Simulation summary

BaBi₂O₅ in Cmcm by r²SCAN → mass per unit volume 7.46 g/cm^3, E_compound − E_competing phases 79 meV/atom, cohesive energy 4.19 eV per atom, DOS at the Fermi level 0.06 per eV per atom
MnO₆Y₃ in C2/c by r2SCAN+U → mass per unit volume 5.30 g/cm^3, E_compound − E_competing phases 48 meV/atom
Zr2(CN2)N2 in Immm, no spin by r2SCAN+rVV10 → mass per unit volume 3.95 g/cm^3, cohesive energy 6.84 eV per atom
Cs8CrO5(N3)3F in P1 by r2SCAN+rVV10 → mass per unit volume 3.99 g/cm^3, cohesive energy 3.99 eV per atom
BaSe₄V in P31c by r²SCAN → mass per unit volume 5.31 g/cm^3, E_compound − E_competing phases 5 meV/atom, cohesive energy 4.04 eV per atom
Li20Ni6N9 in P-62m by r²SCAN → mass per unit volume 2.67 g/cm^3, E_compound − E_competing phases 11 meV/atom, cohesive energy 3.35 eV per atom, DOS at the Fermi level 0.19 per eV per atom
Cu2MnGeO4 in I-4 by r2SCAN+U → mass per unit volume 5.37 g/cm^3, E_compound − E_competing phases 104 meV/atom, DOS at the Fermi level 0.01 per eV per atom
Ge₃MoN₄ in P6̄m2 by r²SCAN → mass per unit volume 5.37 g/cm^3, E_compound − E_competing phases 118 meV/atom, cohesive energy 4.70 eV per atom, DOS at the Fermi level 0.08 per eV per atom